DFT results

Formula; Functional; Remark; Nearest-neighbour Fe–Fe distance [Å]
Σ3 (552)/(112) [1-10] asymmetric tilt GB in bcc Fe; DFT (r2SCAN); r2SCAN probably overstates its magnetism; 2.27